ordered Ba0.75Ca0.25O [R-3c, No. 167] by r2SCAN meta-GGA → formation energy -2.6 eV per atom
inverse spinel SnMg2O4 [Imma, No. 74] by r2SCAN meta-GGA → formation energy -2.5 eV per atom
Sm3Hg8 [R-3m] by r2SCAN+rVV10 → formation energy -0.5 eV per atom
GeH4 [P212121, No. 19] by r2SCAN+D4 → formation energy 0.1 eV per atom